r2SCAN gives an In atom (bonded to 5 O; 2.61 Å from the defect) at interstitial H (charge -1; as a hydroxyl; nearest metals Ga at 2.4 Å, In at 2.5 Å, In at 2.6 Å, In at 2.8 Å and Ga at 3.0 Å) in amorphous InGaZnO4 with a low mass density of 4.75 g cm⁻³ (remark: such values missed their lab check, which had only other elements; a learned potential made the glass; it may ionize in a larger cell; metals trap two of the electrons, and in HSE06 such forms are almost never as stable as charge +1) a quadrupole coupling C_Q of ¹¹⁵In of -175 MHz and a field-gradient asymmetry η of 0.72.